First-principles data

The reaction N-H* + Hf(NMe2)4 → N-Hf(NMe2)3* + HNMe2 (Hf(NMe2)4 = tetrakis(dimethylamido)hafnium) at a full inhibitor layer of phenol (bound by phenol → C6H5O* + H*; 1.7 per nm²), less one molecule per cell, on amorphous Si3N4 with 4.3 NH2 and 4.3 NH per nm² (1.16 nm² cell) was studied in ωB97M-V//r²SCAN+rVV10 (remark: not checked against measurements; its edge-sharing tetrahedra may be unusually reactive; one patch of a glass that a learned potential made; the slab has a lower form), where its transition-state energy (relative to the separated reactants) equals -0.81 eV, its activation barrier (from the adsorbed state) equals 0.40 eV, its shift of the transition-state energy by the inhibitor (inhibited less uninhibited surface, each at its best site) equals 0.17 eV, its reaction energy (from the separated reactants to the adsorbed products) equals -1.60 eV and its reaction energy (from the separated reactants to the separated products) equals -1.33 eV.

Within r²SCAN+rVV10, the reaction [C4H9S]* + Ru(acac)2(CO)2 → acac* + [C4H9S]Ru(acac)(CO)2 (Ru(acac)2(CO)2 = bis(acetylacetonato)dicarbonylruthenium) at a full inhibitor layer of butanethiol (bound by BuSH → C4H9S* + ½ H2; 6.1 per nm²), less one molecule per cell, on bare copper(111) (1.48 nm² surface unit cell) (remark: not checked against measurements; a lower path may exist; a surface atom is drawn up, over an unknown barrier; an inhibitor lifts off the surface, over an unknown barrier; from a constrained structure, not a true saddle) is found to have a transition-state energy (relative to the separated reactants) of 4.03 eV and an activation barrier (from the adsorbed state) of 4.94 eV.

Within ωB97M-V//r²SCAN+rVV10, the reaction O-H* + Ir(MeCp)(chd) → O-Ir(chd)* + MeCpH (Ir(MeCp)(chd) = (1,3-cyclohexadiene)(methylcyclopentadienyl)iridium) at a full inhibitor layer of (dimethylamino)trimethylsilane (bound by SiMe3(NMe2) + H* → SiC3H9* + C2H7N; 2.8 per nm²), less one molecule per cell, on amorphous SiO2 with 4.1 OH per nm² (1.45 nm² cell) (remark: not checked against measurements; one patch of a glass that a learned potential made; the slab has a lower form) is found to have a transition-state energy (relative to the separated reactants) of 1.48 eV, an activation barrier (from the adsorbed state) of 2.29 eV, a shift of the transition-state energy by the inhibitor (inhibited less uninhibited surface, each at its best site) of 0.48 eV, a reaction energy (from the separated reactants to the adsorbed products) of 0.66 eV and a reaction energy (from the separated reactants to the separated products) of 1.35 eV.

Within rev-vdW-DF2//r²SCAN+rVV10, the reaction [CH2O3S]H* + RuO4 → [CH2O3S]ORuO2(OH)* at a full inhibitor layer of methanesulfonic acid (bound by MeSO3H → CH3SO3* + ½ H2; 5.6 per nm²) on clean TiN(100) (1.78 nm² surface unit cell) (remark: not checked against measurements; an unconfirmed saddle; its electronic state is in doubt) is found to have a transition-state energy (relative to the separated reactants) of 0.99 eV.

The reaction Ir(acac)3 → C15H20IrO6* + H* (by C-H scission; Ir(acac)3 = tris(acetylacetonato)iridium) on bare ruthenium(0001) (1.57 nm² surface unit cell) was studied in r²SCAN+rVV10 (remark: this method missed its lab check on barriers), where its transition-state energy (relative to the separated reactants) equals -3.26 eV.

The reaction F* + HfCl4 → Cl* + HfFCl3 at a full inhibitor layer of aniline (bound by aniline → aniline*; 0.9 per nm²) on amorphous Al₂O₃ surface with 7.2 F atoms per nm² (1.11 nm² surface unit cell) was studied in r²SCAN+rVV10 (remark: not checked against measurements; one patch of a glass that a learned potential made; the slab has a lower form), where its transition-state energy (relative to the separated reactants) equals -1.21 eV, its activation barrier (from the adsorbed state) equals 0.23 eV, its shift of the transition-state energy by the inhibitor (inhibited less uninhibited surface, each at its best site) equals -0.48 eV and its reaction energy (from the separated reactants to the separated products) equals 0.01 eV.

The reaction WOCl4 → WOCl3* + Cl* at a full inhibitor layer of aniline (bound by aniline → C6H6N* + ½ H2; 2.7 per nm²), less one molecule per cell, on bare tungsten(110) (1.48 nm² surface unit cell) was studied in r²SCAN+rVV10 (remark: not checked against measurements; an unconfirmed saddle), where its transition-state energy (relative to the separated reactants) equals -5.01 eV and its activation barrier (from the adsorbed state) equals 0.05 eV.

The reaction HfCl4 → HfCl4* (between the inhibitors) at a full inhibitor layer of aniline (bound by aniline → aniline*; 3.3 per nm²), less one molecule per cell, on amorphous HfO2 with 6.7 F per nm² (1.19 nm² cell) was studied in ωB97M-V//r²SCAN+rVV10 (remark: not checked against measurements; a lower path may exist; one patch of a glass that a learned potential made; the slab has a lower form; the top may be a constrained point on the way into the layer), where its transition-state energy (relative to the separated reactants) equals -0.88 eV and its activation barrier (from the adsorbed state) equals 0.65 eV.

Within r²SCAN+rVV10, the reaction O-H* + HfCl4 → O-HfCl3* + HCl at a full inhibitor layer of 3-hexyne (bound by hexyne + H* → C6H11*; 2.8 per nm²) on wurtzite-type CoO(0001) surface with a bridging OH coverage of 5.7 nm⁻² (model of the native oxide of Co) (1.40 nm² surface unit cell) (remark: not checked against measurements; from a constrained structure, not a true saddle; the true top may be higher) is found to have a transition-state energy (relative to the separated reactants) of 0.28 eV, an activation barrier (from the adsorbed state) of 0.65 eV and a shift of the transition-state energy by the inhibitor (inhibited less uninhibited surface, each at its best site) of 2.80 eV.

The reaction [C5H4N]H* + MoO2Cl2 → [C5H4N]MoO2Cl* + HCl at a full inhibitor layer of pyridine (bound by pyridine → C5H4N* + H*; 2.0 per nm²) on amorphous MoO3 with 4.1 OH per nm² (a model of molybdenum's native oxide) (1.46 nm² cell) was studied in r²SCAN+rVV10 (remark: not checked against measurements; from a constrained structure, not a true saddle; one patch of a glass that a learned potential made), where its transition-state energy (relative to the separated reactants) equals -0.36 eV.

Within rev-vdW-DF2//r²SCAN+rVV10, the reaction Hf(NMe2)4 → C8H23HfN4* + H* (by C-H scission; Hf(NMe2)4 = tetrakis(dimethylamido)hafnium) at a full inhibitor layer of pyridine (bound by pyridine → C5H4N* + ½ H2; 4.2 per nm²), less one molecule per cell, on bare platinum(111) (1.67 nm² surface unit cell) (remark: not checked against measurements) is found to have a transition-state energy (relative to the separated reactants) of 0.31 eV, an activation barrier (from the adsorbed state) of 0.98 eV, a shift of the transition-state energy by the inhibitor (inhibited less uninhibited surface, each at its best site) of 3.08 eV and a reaction energy (from the separated reactants to the adsorbed products) of -0.37 eV.

Within RPBE//r²SCAN+rVV10, the reaction Zr(NMe2)4 → C8H23N4Zr* + H* (by C-H scission; Zr(NMe2)4 = tetrakis(dimethylamido)zirconium) on disordered RuO₂ layer on Ru(0001), with 3.8 OH per nm² (a model of ruthenium's native oxide) (1.57 nm² surface unit cell) (remark: r2SCAN+rVV10 missed its lab check on barriers; its electronic state is in doubt; one patch of a glass that a learned potential made) is found to have a transition-state energy (relative to the separated reactants) of 1.18 eV.

Within optB88-vdW//r²SCAN+rVV10, the reaction Hf(NMe2)4 → Hf(NMe2)3* + NMe2* (Hf(NMe2)4 = tetrakis(dimethylamido)hafnium) at a full inhibitor layer of butanal (bound by butanal → C4H7O* + ½ H2; 6.1 per nm²) on bare cobalt(0001) (1.47 nm² surface unit cell) (remark: not checked against measurements; a structure isn't fully relaxed; from a constrained structure, not a true saddle) is found to have a transition-state energy (relative to the separated reactants) of 5.22 eV and an activation barrier (from the adsorbed state) of 5.99 eV.

Within rev-vdW-DF2//r²SCAN+rVV10, the reaction [C5H14NSi]* + InCp → C5H5* + [C5H14NSi]In* (InCp = (cyclopentadienyl)indium) at a full inhibitor layer of (dimethylamino)trimethylsilane (bound by SiMe3(NMe2) → SiC5H14N* + ½ H2; 2.0 per nm²) on bare molybdenum(110) (1.54 nm² surface unit cell) (remark: not checked against measurements; from a constrained structure, not a true saddle) is found to have a transition-state energy (relative to the separated reactants) of 0.56 eV and an activation barrier (from the adsorbed state) of 0.92 eV.

The reaction HfCp(NMe2)3 → Hf(C5H5)(NMe2)2* + NMe2* (HfCp(NMe2)3 = (cyclopentadienyl)tris(dimethylamido)hafnium) on bare cubic TaN(100), distorted (1.54 nm² surface unit cell) was studied in r²SCAN+rVV10 (remark: this method missed its lab check on barriers; a structure isn't fully relaxed; the ideal slab's distortion is peculiar to this cell), where its transition-state energy (relative to the separated reactants) equals -3.23 eV.